DFT results

Compound	System	Theory	Remark	Result
amorphous In-Ga-O with In:Ga = 2:1	In atom (bonded to 5 O; 3.69 Å from the defect) at an O vacancy (charge +2; the missing O was bonded to 2 In and 1 Ga; nearest metals Ga at 1.8 Å, In at 2.5 Å, In at 2.6 Å, In at 2.9 Å and In at 3.4 Å)	DFT (r2SCAN)	such values missed their lab check, which had only other elements; a learned potential made the glass; includes a lasting rearrangement of the glass	QCC C_Q for In-115 -277 MHz; asymmetry η_Q of the quadrupole coupling tensor 0.66
am-InGaZnO4	In atom (neighbours O at 2.10, 2.12, 2.12, 2.17 and 2.18 Å; nearest metal Ga at 3.26 Å; 2.5 Å from the defect) at interstitial H (charge +1; as a hydroxyl; nearest metals Ga at 2.4 Å, Ga at 2.5 Å, In at 2.5 Å, In at 2.6 Å and Zn at 3.3 Å)	DFT (r2SCAN)	such values missed their lab check, which had only other elements; a learned potential made the glass	QCC C_Q for In-115 266 MHz; asymmetry η_Q of the quadrupole coupling tensor 0.07
am-In2O3	In atom (with a share of the trapped electrons; neighbours O at 2.08, 2.17, 2.22 and 2.25 Å; nearest metal In at 3.04 Å; 1.56 Å from the defect) at an O vacancy (charge 0; the missing O was bonded to 4 In; nearest metals In at 1.6 Å, In at 1.8 Å, In at 2.4 Å, In at 2.5 Å and In at 3.7 Å)	DFT (r2SCAN)	such values missed their lab check, which had only other elements; a learned potential made the glass	QCC C_Q for In-115 -168 MHz; asymmetry η_Q of the quadrupole coupling tensor 0.19
non-crystalline In–Ga–Zn oxide with [In]:[Ga]:[Zn] = 5:1:6	In atom (bonded to 4 O at 2.03 to 2.10 Å), defect-free, melt-quenched sample 2	r2SCAN with semicore states	such values missed their lab check, which had only other elements; a learned potential made the glass	QCC C_Q for In-115 -197 MHz
amorphous In-Zn-O with In:Zn = 1:1	In atom (bonded to 6 O; 2.59 Å from the defect) at interstitial H (charge +1; as a hydroxyl; nearest metals In at 2.6 Å, Zn at 2.6 Å, In at 2.7 Å, In at 2.9 Å and In at 3.0 Å)	HSE06 on r2SCAN geometries	such values missed their lab check, which had only other elements; a learned potential made the glass; includes a lasting rearrangement of the glass	QCC C_Q for In-115 -213 MHz
non-crystalline In–Ga–Zn oxide with [In]:[Ga]:[Zn] = 2:1:1	In atom (bonded to 6 O; 3.82 Å from the defect) at an O vacancy holding one H (charge +1; as H on metal; the missing O was bonded to 3 In and 1 Ga; nearest metals In at 2.0 Å, Ga at 2.0 Å, In at 2.7 Å, In at 3.3 Å and Ga at 3.6 Å)	HSE06 on r2SCAN geometries	such values missed their lab check, which had only other elements; a learned potential made the glass	QCC C_Q for In-115 -211 MHz
amorphous In-Ga-Zn oxide (In:Ga:Zn = 1:4:1)	In atom (bonded to 6 O; 3.10 Å from the defect) at interstitial H (charge -1; as a hydroxyl; nearest metals Ga at 2.4 Å, Ga at 2.5 Å, Ga at 2.9 Å, In at 3.1 Å and Ga at 3.3 Å)	DFT (r2SCAN)	such values missed their lab check, which had only other elements; a learned potential made the glass; metals trap two of the electrons, and in HSE06 such forms are almost never as stable as charge +1	QCC C_Q for In-115 204 MHz; asymmetry η_Q of the quadrupole coupling tensor 0.61
amorphous In-Ga-Zn oxide (In:Ga:Zn = 2:1:2)	In atom (bonded to 6 O; 2.74 Å from the defect) at interstitial H (charge -1; as a hydroxyl; nearest metals In at 2.6 Å, Zn at 2.7 Å, In at 2.7 Å, In at 2.7 Å and In at 2.8 Å)	LAK on r2SCAN geometries	such values missed their lab check, which had only other elements; a learned potential made the glass; it may ionize in a larger cell; metals trap two of the electrons, and in HSE06 such forms are almost never as stable as charge +1; includes a lasting rearrangement of the glass	QCC C_Q for In-115 -190 MHz
amorphous In-Ga-O with In:Ga = 3:1	In atom (neighbours O at 2.04, 2.13, 2.13, 2.16 and 2.20 Å; nearest metal Ga at 3.20 Å; 3.71 Å from the defect) at interstitial H (charge +1; as a hydroxyl; nearest metals In at 2.6 Å, In at 2.7 Å, In at 2.8 Å, Ga at 2.9 Å and In at 3.5 Å)	HSE06 on r2SCAN geometries	such values missed their lab check, which had only other elements; a learned potential made the glass	QCC C_Q for In-115 60 MHz; asymmetry η_Q of the quadrupole coupling tensor 0.64
amorphous In-Ga-Zn oxide (In:Ga:Zn = 3:1:2)	In atom (bonded to 6 O; 3.41 Å from the defect) at an O vacancy (charge 0; the missing O was bonded to 3 In and 1 Zn; nearest metals Zn at 1.5 Å, In at 2.0 Å, In at 2.4 Å, In at 2.7 Å and In at 3.4 Å)	LAK on r2SCAN geometries	such values missed their lab check, which had only other elements; a learned potential made the glass; includes a lasting rearrangement of the glass	QCC C_Q for In-115 163 MHz
amorphous In-Zn-O with In:Zn = 2:1	In atom (bonded to 4 O; to 5 O without the defect; 2.74 Å from the defect) at an O vacancy (charge +2; the missing O was bonded to 3 In and 1 Zn; nearest metals In at 2.1 Å, In at 2.2 Å, Zn at 2.3 Å, In at 2.7 Å and Zn at 3.2 Å)	DFT (r2SCAN)	such values missed their lab check, which had only other elements; a learned potential made the glass; includes a lasting rearrangement of the glass	QCC C_Q for In-115 -346 MHz; asymmetry η_Q of the quadrupole coupling tensor 0.66
amorphous In-Ga-Zn oxide (In:Ga:Zn = 5:1:3)	In atom (bonded to 5 O at 2.08 to 2.31 Å), defect-free, quenched sample 3	HSE06 on r2SCAN geometries	such values missed their lab check, which had only other elements; a learned potential made the glass	QCC C_Q for In-115 186 MHz
amorphous In-Ga-Zn oxide (In:Ga:Zn = 1:3:6)	In atom (bonded to 5 O at 2.05 to 2.44 Å), defect-free, quenched sample 3	r2SCAN with semicore states	such values missed their lab check, which had only other elements; a learned potential made the glass	QCC C_Q for In-115 -400 MHz
non-crystalline In–Ga–Zn oxide with [In]:[Ga]:[Zn] = 10:1:1	In atom (bonded to 6 O; 3.62 Å from the defect) at interstitial H (charge +1; as a hydroxyl; nearest metals Zn at 2.2 Å, In at 2.6 Å, In at 2.7 Å, In at 2.8 Å and In at 2.9 Å)	HSE06 on r2SCAN geometries	such values missed their lab check, which had only other elements; a learned potential made the glass	QCC C_Q for In-115 139 MHz
non-crystalline In–Ga–Zn oxide with [In]:[Ga]:[Zn] = 3:1:1	In atom (bonded to 6 O; 3.86 Å from the defect) at an O vacancy holding one H (charge +1; as H on metal; the missing O was bonded to 3 In and 1 Ga; nearest metals Ga at 2.0 Å, In at 2.3 Å, In at 2.4 Å, In at 2.5 Å and In at 2.9 Å)	LAK on r2SCAN geometries	such values missed their lab check, which had only other elements; a learned potential made the glass	QCC C_Q for In-115 227 MHz
amorphous In-Zn-O with In:Zn = 1:2	In atom (bonded to 6 O; 3.23 Å from the defect) at interstitial H (charge -1; as H on metal; nearest metals Zn at 1.7 Å, Zn at 1.7 Å, Zn at 1.8 Å, Zn at 2.8 Å and In at 3.2 Å)	DFT (r2SCAN)	such values missed their lab check, which had only other elements; a learned potential made the glass; it may ionize in a larger cell; usually not the lowest form at this charge	QCC C_Q for In-115 -88 MHz; asymmetry η_Q of the quadrupole coupling tensor 0.28